Q: What does DFT-HSE06 give for MgInAlSe3S (P1) (remark: doubtful: it includes the strain energy of another functional's geometry)?
A: The energy relative to the composition-weighted average of MgInAlSe4 and MgInAlS4 in their I-4 forms is 2.511 meV atom⁻¹.